Computed values

Compound	Symmetry	Case	Method	Remark	Result
4H-SiC	P6₃mc	Siᵢ defect, 4H polytype, charge -1, spin 1/2, about C1 symmetry, nucleus: C with 4 Si at 1.87 to 1.92 Å, 2.66 Å from the atom with the most spin	PBEsol on HSE06 geometries	this charge is never the stable one	isotropic HFCC for ¹³C 24.6 MHz; b(¹³C) (where A∥ = a + 2b) 3.36 MHz; local spin population from Voronoi analysis 0.044 electrons
diamond (C)	-	V(C)–Hᵢ pair, charge -2, spin 1/2, about Cs symmetry, nucleus: C with 4 C at 1.48 to 1.55 Å, 1.48 Å from the atom with the most spin, mean of 2 alike, the higher in isotropic coupling's size of 2 such	r²SCAN on HSE06 geometries	in a test radical the isotropic part was over 25% off the all-electron value	isotropic HFCC for ¹³C -15.6 MHz; b(¹³C) (where A∥ = a + 2b) 0.84 MHz
beta-Si₃N₄	-	C(Si)–Hᵢ pair, charge 0, spin 1/2, about Cs symmetry, nucleus: C with 3 N at 1.44 to 1.47 Å, part of the defect and with the most spin	PBEsol on HSE06 geometries	this charge is never the stable one	isotropic HFCC for ¹³C 196 MHz; b(¹³C) (where A∥ = a + 2b) 61.9 MHz; local spin population from Voronoi analysis 0.543 electrons
α-quartz SiO₂	P3₂21	C(O)–Hᵢ pair, charge 0, spin 1/2, about C1 symmetry, nucleus: C with 1 H at 1.08 Å and 2 Si at 1.80 Å, part of the defect and with the most spin	DD-PBE0 on HSE06 geometries	-	isotropic HFCC for ¹³C 73.2 MHz; b(¹³C) (where A∥ = a + 2b) 72.4 MHz; local spin population from Voronoi analysis 0.796 electrons
α-Al₂O₃	R3̄c	C(Al)–Oᵢ pair, charge +2, spin 1/2, about C1 symmetry, nucleus: C with 4 O at 1.37 to 1.41 Å, part of the defect, 2.83 Å from the atom with the most spin	DD-PBE0 on HSE06 geometries	-	isotropic HFCC for ¹³C -3.12 MHz; b(¹³C) (where A∥ = a + 2b) 0.94 MHz; local spin population from Voronoi analysis 0.001 electrons
diamond cubic Si	-	Sb(Si)–Cᵢ pair, charge +2, spin 1/2, about Cs symmetry, nucleus: C with 3 Si at 1.77 to 1.85 Å, part of the defect and with the most spin	r²SCAN on HSE06 geometries	in a test radical the isotropic part was over 25% off the all-electron value	isotropic HFCC for ¹³C 83.7 MHz; b(¹³C) (where A∥ = a + 2b) 43.8 MHz